Computed values

## Sn(100) on HfO2(001) (baddeleyite structure)
r²SCAN+rVV10 with HSE06 band edges results
electron barrier: 1.59 eV

## hexagonal Mg (101̄1)/hexagonal CrSi₂ (101̄0)
r²SCAN+rVV10 with HSE06 band edges results
remark: this method failed a lab check: a barrier's change between two metals on one substrate
electron barrier: 1.04 eV
hole barrier: 0.343 eV

## Im-3m Na(100) on R-3m CuFeO2(01-12)
r²SCAN+rVV10 with HSE06 band edges results
remark: this method failed a lab check: a barrier's change between two metals on one substrate
electron barrier: 0.716 eV
hole barrier: 1.00 eV

## hexagonal NbAu₂ (101̄0)/tetragonal MnO₂ (100)
r²SCAN+rVV10 with HSE06 band edges results
remark: this method failed a lab check: a barrier's change between two metals on one substrate
electron barrier: 0.175 eV
hole barrier: 1.60 eV

## cubic LaMg₂ (110)/zinc-blende ZnTe (110)
r²SCAN+rVV10 with HSE06 band edges results
remark: this method failed a lab check: a barrier's change between two metals on one substrate
electron barrier: 0.882 eV
hole barrier: 1.15 eV

## MAX-phase Ti₂GaN (0001)/tetragonal CdAs₂ (100)
r²SCAN+rVV10 with HSE06 band edges results
remark: this method failed a lab check: a barrier's change between two metals on one substrate
electron barrier: -0.140 eV
hole barrier: 1.05 eV

## fcc Al (111)/monoclinic ScAl₃N₄ (010) [wurtzite (11-20)]
r²SCAN+rVV10 with HSE06 band edges results
remark: this method failed a lab check: a barrier's change between two metals on one substrate
electron barrier: 1.85 eV
hole barrier: 3.19 eV

## L12 NbIr₃ (110)/hexagonal BN (0001)
r²SCAN+rVV10 with HSE06 band edges results
remark: this method failed a lab check: a barrier's change between two metals on one substrate
electron barrier: 2.32 eV
hole barrier: 3.20 eV

## perovskite Ti₃AlC (100)/tetragonal BiOCl (001)
r²SCAN+rVV10 with HSE06 band edges results
remark: this method failed a lab check: a barrier's change between two metals on one substrate
electron barrier: -0.495 eV
hole barrier: 3.86 eV

## δ-NbN (100)/orthorhombic GeS (100)
r²SCAN+rVV10 with HSE06 band edges results
remark: this method failed a lab check: a barrier's change between two metals on one substrate
electron barrier: 0.185 eV
hole barrier: 1.50 eV

## Pb contact to Si (111)
r²SCAN with HSE06 band edges results
electron barrier: 0.822 eV
hole barrier: 0.297 eV
observed: Pb on Si: Schottky barrier for electrons = 0.79 eV (300 K, n-type; average where reported values spread), Schottky barrier for holes = 0.55 eV (300 K, p-type)

## cubic LaCd (111)/orthorhombic BiVO₄ (010)
r²SCAN+rVV10 with HSE06 band edges results
remark: this method failed a lab check: a barrier's change between two metals on one substrate
electron barrier: 0.286 eV
hole barrier: 3.26 eV

## cubic TbHg (100)/cubic PbTiO₃ (100)
r²SCAN+rVV10 with HSE06 band edges results
remark: this method failed a lab check: a barrier's change between two metals on one substrate; 4f levels left out
electron barrier: -0.0724 eV
hole barrier: 2.78 eV

## fcc Pt (100)/hexagonal InN (101̄0), lattice match 3
r²SCAN+rVV10 with HSE06 band edges results
remark: this method failed a lab check: a barrier's change between two metals on one substrate
electron barrier: -0.457 eV
hole barrier: 1.14 eV

## tetragonal Ti₂N (110)/tetragonal Ba₂HfS₄ (110)
r²SCAN+rVV10 with HSE06 band edges results
remark: this method failed a lab check: a barrier's change between two metals on one substrate
electron barrier: -0.498 eV
hole barrier: 2.12 eV

## trigonal Sc₂C (0001)/monoclinic Al₂O₃ (100)
r²SCAN+rVV10 with HSE06 band edges results
remark: this method failed a lab check: a barrier's change between two metals on one substrate
electron barrier: 1.29 eV
hole barrier: 5.35 eV

## monolayer WSi2N4 on TaS2
r²SCAN+rVV10 with HSE06 band edges results
remark: this method failed a lab check: a barrier's change between two contacts, against spectra
electron barrier: 2.37 eV
hole barrier: 0.324 eV

## fcc Cu (110)/cubic InAs (110)
r²SCAN+rVV10 with HSE06 band edges results
remark: this method failed a lab check: a barrier's change between two metals on one substrate
electron barrier: -0.477 eV
hole barrier: 0.768 eV
observed: Cu on InAs: Schottky barrier for holes = 0.38 eV ((110) face, 80 K, p-type, atomically clean or etched surface)

## P63/mmc Ti2AlN(0001) on Cm B4C(010)
r²SCAN+rVV10 with HSE06 band edges results
remark: this method failed a lab check: a barrier's change between two metals on one substrate
electron barrier: 2.31 eV
hole barrier: 1.48 eV

## perovskite Ti₃AlC (100)/cubic LaAlO₃ (110)
r²SCAN+rVV10 with HSE06 band edges results
remark: this method failed a lab check: a barrier's change between two metals on one substrate
electron barrier: 0.437 eV
hole barrier: 4.43 eV

## L12 VRh₃ (111)/rhombohedral Sr₃P₂O₈ (0001)
r²SCAN+rVV10 with HSE06 band edges results
remark: this method failed a lab check: a barrier's change between two metals on one substrate
electron barrier: 3.29 eV
hole barrier: 4.24 eV

## fcc Al (110)/delafossite CuCrO₂ (112̄0), lattice match 3
r²SCAN+rVV10 with HSE06 band edges results
remark: this method failed a lab check: a barrier's change between two metals on one substrate
electron barrier: 1.35 eV
hole barrier: 1.91 eV

## Pnma Ni2Si(001) on F-43m ZrCoBi(110)
r²SCAN+rVV10 with HSE06 band edges results
remark: this method failed a lab check: a barrier's change between two metals on one substrate
electron barrier: 0.560 eV
hole barrier: 0.735 eV

## monolayer SnO on Zn(10-10)
r²SCAN+rVV10 with HSE06 band edges results
remark: this method failed a lab check: a barrier's change between two contacts, against spectra
electron barrier: 1.77 eV
hole barrier: 2.21 eV

## body-centered tetragonal In (101)/orthorhombic AgCu₂PS₄ (010)
r²SCAN+rVV10 with HSE06 band edges results
remark: this method failed a lab check: a barrier's change between two metals on one substrate
electron barrier: 1.10 eV
hole barrier: 1.40 eV

## Fm-3m Pt(111) on I4/mmm Sr4As2O(001)
r²SCAN+rVV10 with HSE06 band edges results
remark: this method failed a lab check: a barrier's change between two metals on one substrate
electron barrier: 0.603 eV
hole barrier: 1.14 eV

## CsCl-type ThTe (100)/cubic CsPbF₃ (100), lattice match 2
r²SCAN+rVV10 with HSE06 band edges results
remark: this method failed a lab check: a barrier's change between two metals on one substrate
electron barrier: 2.03 eV
hole barrier: 0.736 eV

## I4/mcm Mo2B(101) on F-43m GaSb(110)
r²SCAN+rVV10 with HSE06 band edges results
remark: this method failed a lab check: a barrier's change between two metals on one substrate
electron barrier: 0.525 eV
hole barrier: 0.0894 eV

## CaSi contact to InGaAs₂ (001)
r²SCAN with HSE06 band edges results
remark: this method failed a lab check: a barrier's change between two contacts on one III–V crystal; this method failed a lab check: a barrier's change between two nitrides or other such compounds on Si or Ge
electron barrier: -0.371 eV
hole barrier: 0.890 eV

## Au (111)/HfO₂ (001) (tetragonal zirconia type) interface
r²SCAN+rVV10 with HSE06 band edges results
electron barrier: 2.15 eV
observed: Au on HfO2: Schottky barrier for electrons = 3.7 eV (ALD film on (100) Si, internal photoemission)

## Pm-3m MgAu(110) on Cmc21 Sr2Nb2O7(010)
r²SCAN+rVV10 with HSE06 band edges results
remark: this method failed a lab check: a barrier's change between two metals on one substrate
electron barrier: -0.136 eV
hole barrier: 4.19 eV

## TaN (112̄0) [P6̄m2]/rhombohedral Fe₂O₃ (0001)
r²SCAN+rVV10 with HSE06 band edges results
remark: this method failed a lab check: a barrier's change between two metals on one substrate
electron barrier: 0.903 eV
hole barrier: 2.54 eV